PbBi2Te4 (R-3m) (temperature: 600, bands: hse06, carriers: holes, doping: 19) was studied in strained cells' levels (r2SCAN, without spin-orbit coupling), where its hole deformation potential equals 6.0 eV.
Within r²SCAN, the (001) surface of orthorhombic calcium bismuth titanate is found to have a surface formation energy of 0.9 J/m^2.
Ti3Rh3SiP2 (P-62m) was studied in r2SCAN+rVV10, where its bulk modulus K equals 221 GPa.
SrCuZn2 (R-3m) was studied in r²SCAN, where its ρ(300 K) for 8 nm × 8 nm wire from r2SCAN equals 19.0 μΩ·cm.
LaAsO4 (I41/amd) (temperature: 300) was studied in Boltzmann equation in PET-MAD, on a structure that the potential relaxed and DFT didn't, where its average lattice thermal conductivity at 300 K from the Boltzmann transport equation with a machine-learned potential equals 8.98 W m-1 K-1, its largest principal value of the lattice thermal conductivity tensor at 300 K (machine learning interatomic potential, phonon BTE) equals 12.33 W m-1 K-1, its phonon thermal conductivity κph in the direction where it is lowest, from the Boltzmann equation with an ML potential at 300 K equals 7.31 W m-1 K-1, its lattice thermal conductivity anisotropy ratio κ_max/κ_min at 300 K (BTE, machine-learned potential) equals 1.69, its directionally averaged lattice thermal conductivity κL of the isotopically pure crystal at 300 K from the phonon BTE with an ML potential equals 9.00 W m-1 K-1 and its mean ratio of phonon linewidth to phonon frequency at 300 K from the Boltzmann equation with MLIP force constants equals 1.32 %.
Ca3AlSb3 (Pnma) was studied in r²SCAN, where its net magnetic moment μ equals 0.0 μ_B/atom.
Within HSE, Li3Hf4Ni4In3Sn (R3m) is found to have a net magnetic moment μ of 0.0 μ_B/atom.
KCu4Sb2 (R-3m) was studied in r2SCAN+rVV10, where its mass density equals 6.29 g/cc, its decomposition energy ΔEd (compound minus competing phases) equals 11 meV per atom, its atomization energy per atom equals 3.45 eV/atom and its N(EF) equals 0.24 per eV per atom.
ordered W0.5Mo0.5S2 (P-6m2) was studied in HSE06+D3, where its E_f equals -0.9 eV/atom.
In the lab, NiTiO3 (R-3) shows a static permittivity of 18 (ceramic). LiNbO3-type nickel(II) titanate was studied in r2SCAN, with HSE06's ε∞, where its static dielectric constant ε0 equals 22.
VBO4 (I-4) was studied in a fit to the RPA's screening (on r2SCAN's bands), where its inverse screening length equals 1.25 Å⁻¹.
TlSiSe3 (R-3) was studied in r2SCAN+rVV10, where its E_f equals -0.4 eV/atom.
Within r2SCAN+rVV10, thallium hexafluorosilicate (P63mc) is found to have a net magnetic moment μ of 0.0 μ_B/atom.
Na3CaFe2(PO4)3 (C2/c) was studied in r2SCAN+U, where its bulk modulus K equals 91 GPa.
BaHf2SnS6 (Pmn21) was studied in HSEsol, of the electrons alone, at long wavelengths, where its refraction index equals 2.781 and its n_max − n_min equals 0.197.
W6O15N (P2/m) was studied in r²SCAN, where its reflectance contrast between polarisations at 555 nm equals 16 points.
The (11-2) surface of Cu3In2GaSe6 (C2) was studied in r²SCAN, where its surface formation energy equals 0.4 J/m^2.
Within HSE, GaSiAsSe (C2/m) is found to have a computed bandgap energy of 1.8 eV.
Within HSE, La4InAl3N8 (P3121) is found to have a high-frequency relative permittivity of 6.00, a frequency of the lowest Γ-point optical mode of 65 cm⁻¹ and a top of the phonon spectrum at Γ with the LO–TO correction applied of 816 cm⁻¹.
Within r²SCAN, Zr3Ru5SiSb2 (P3m1) is found to have a mass density of 9.31 g/cc, a decomposition energy ΔEd (compound minus competing phases) of 7 meV per atom and an atomization energy per atom of 6.03 eV/atom.
Within r2SCAN, for the best-conducting or the mean polarisation, Hg2Tl3 (I-43d) (remark: above a zero of ε1 at 0.17 eV that is too damped to count) is found to have a lowest plasmon energy ħω_p (highest-conductivity or averaged polarization) of 9.57 eV.
Within r²SCAN, the (0001) surface of 3R-lithium titanium disulfide is found to have a workfunction of 2.5 eV.
Within GGA-PBEsol, the (102) surface of HfNb2Sn (P42/mmc) is found to have a surface formation energy of 1.8 J/m^2.
Within Boltzmann equation in r2SCAN, Y2IrO6 (P21/c) (temperature: 300, grain: 50) (remark: without scattering by spins) is found to have a mean κ_lat at T = 300 K obtained by solving the phonon Boltzmann equation with r2SCAN force constants of 3.73 W m-1 K-1, a lowest principal lattice thermal conductivity at 300 K from the phonon Boltzmann equation with r2SCAN force constants of 2.33 W m-1 K-1, a max-to-min anisotropy ratio of the phonon thermal conductivity at 300 K from r²SCAN BTE calculations of 2.07 and a direction-averaged κL (r2SCAN, 300 K, 50 nm grains) of 2.2 W m-1 K-1.
Si7Se12S2 (I-4) was studied in r²SCAN, where its mean atomic volume equals 44 Å³ per atom.
The (001) surface of YTaRhIrSb2 (I212121) was studied in r²SCAN, where its surface formation energy equals 1.6 J/m^2.
lead metatantalate (P4/mmm) was studied in r²SCAN, where its mass density equals 8.86 g/cc, its decomposition energy ΔEd (compound minus competing phases) equals 36 meV per atom and its atomization energy per atom equals 6.71 eV/atom.
MgP2 (Pna21) was studied in r²SCAN, where its computed min. direct gap equals 1.79 eV.
BeB2S4 (I-4) was studied in HSEsol, where its net magnetic moment μ equals 0.0 μ_B/atom.
Li2CoFeO4 (P2/m) was studied in r2SCANh, where its r2SCANh band gap equals 2.32 eV and its offset of the lowest direct bandgap above the fundamental bandgap with the r2SCANh hybrid functional equals 0.00 eV.
Pd4Cu2AgH3 (I4mm) was studied in isotropic Eliashberg theory in r2SCAN, where its r2SCAN superconducting transition temperature from isotropic Eliashberg theory including any spin-orbit correction equals 4.9 K.
Within r²SCAN, GaB4N5 (I-4m2) is found to have a shear modulus of 286 GPa and a Young's modulus (Y) of 669 GPa.